Simulation summary

r2SCAN+rVV10 run on MgC (P3) finished: volume = 16.9 Å³/atom
r2SCAN+rVV10 run on TeSe2 (No. 164) finished: crystallographic density D_x = 5.76 g cm⁻³, energy of cohesion = 2.64 eV per atom
r²SCAN run on CrY (No. 57) finished: crystallographic density D_x = 4.97 g cm⁻³, E_hull (compound itself excluded from the hull) = 93 meV atom⁻¹, energy of cohesion = 3.71 eV per atom, DOS(E_F) = 0.45 per eV per atom
r²SCAN run on PtNi (No. 51) finished: bulk modulus = 220 GPa
r²SCAN run on CoTa2O7 (I-4m2), (211) surface finished: surface energy γ = 0.93 J/m2
r²SCAN run on U3N5 (No. 63) finished: largest atom-resolved magnetic moment = 0.95 μB, saturation magnetisation μ_0M_s = 0.00 T, FM stabilisation energy against the most favourable competing order = -7 meV per magnetic atom
r²SCAN run on AuAgCa2As2 (No. 59) finished: volume = 22.4 Å³/atom
r2SCAN+rVV10 run on GeNCl (No. 29), NM calculation finished: volume = 19.5 Å³/atom
r²SCAN run on Si3O4N2H2 (No. 121) finished: modulus of elasticity in shear = 28 GPa, tensile modulus = 61 GPa
r2SCAN+rVV10 run on Si3PCl (No. 29) finished: modulus of elasticity in shear = 20 GPa, tensile modulus = 50 GPa
r2SCAN+U run on NbGaCoO6 (No. 13) finished: crystallographic density D_x = 5.53 g cm⁻³, E_hull (compound itself excluded from the hull) = 70 meV atom⁻¹
r²SCAN run on Al3RuCr (No. 99) finished: largest atom-resolved magnetic moment = 3.17 μB, saturation magnetisation μ_0M_s = 0.17 T, magnitude of the spin polarisation P at the Fermi energy = 37 %, FM stabilisation energy against the most favourable competing order = -92.6 meV per magnetic atom
r2SCAN+rVV10 run on WTaAuTe5 (No. 10) finished: crystallographic density D_x = 9.12 g cm⁻³, E_hull (compound itself excluded from the hull) = 47 meV atom⁻¹, energy of cohesion = 4.31 eV per atom, DOS(E_F) = 0.28 per eV per atom
HSEsol run on RbScCl3 (P63/mmc) finished: largest atom-resolved magnetic moment = 0.43 μB, saturation magnetisation μ_0M_s = 0.00 T
HSE run on orthorhombic PdS2 finished: computed minimum vertical gap between the valence and conduction bands = 1.66 eV
r2SCAN+rVV10 run on Ho2CrO2S4 (P-3m1) finished: E_form = -2.25 eV per atom